DFT results

With DFT (PBEsol), we obtain for the band of the bend of CH bonded to two C and Ru (mixed with the bend of CH bonded to two C and two Mo; the 6th highest in wavenumber of 6 such; 4 modes per cell) at the reacting site after the step RuCp2 → Ru(C5H5)* + C5H5* on bare Mo(110) (1.1 nm² cell) (remark: such values missed their lab check in r2SCAN+rVV10; the product may have lower forms) a harmonic wavenumber (intensity-weighted mean) of 761 cm-1.